DFT results

Task: estimate the rev-vdW-DF2 result for As4Se3 [R-3m] (+0.75% uniaxial strain along [1-100]).
Answer: E_strain 0.259 meV atom⁻¹ and uniaxial tensile stress (negative in compression) 0.537 GPa

Q: What does HISS give for Ir5Al4Ge [P4/mmm] (+2% uniaxial strain along [110], other dimensions held)?
A: The E_strain is 6.903 meV atom⁻¹ and the uniaxial tensile stress (negative in compression) is 7.983 GPa.

Q: What does PET-OMat-S (machine-learned potential) give for zinc-blende cadmium(II) sulfide (strained +6.75% in shear between [001] and [110])?
A: The E_strain is 9.537 meV atom⁻¹ and the τ_shear is 1.734 GPa.

Task: estimate the MACE-MPA-0 (machine-learned potential) result for Cd₃Zn₂S₄Se [#160] (-1% [11-20] uniaxial strain).
Answer: E_strain 0.389 meV atom⁻¹ and uniaxial tensile stress (negative in compression) -0.511 GPa

Task: estimate the vdW-DF3-opt2 result for CuGaSeTe [#24] (biaxial ε∥ = +2.4%, (100) plane).
Answer: E_strain 5.181 meV atom⁻¹ and average in-plane stress (σxx + σyy)/2 (tensile > 0) 1.570 GPa

Task: estimate the DFT (PBEsol) result for Cu₂HgSiSeS₂Te [#8] (-1.5% [100] uniaxial strain).
Answer: E_strain 1.434 meV atom⁻¹ and uniaxial tensile stress (negative in compression) -1.411 GPa

Q: What does DFT-LDA give for B₅P₃Sb₂ [#160] (biaxial ε∥ = +3%, (0001) plane)?
A: The E_strain is 25.20 meV atom⁻¹ and the average in-plane stress (σxx + σyy)/2 (tensile > 0) is 9.264 GPa.

Q: What does r2SCAN meta-GGA give for Zn2Y2Cu2As3P [Cm] (+2% biaxial strain in the (001) plane, other dimensions held)?
A: The E_strain is 9.193 meV atom⁻¹ and the average in-plane stress (σxx + σyy)/2 (tensile > 0) is 3.707 GPa.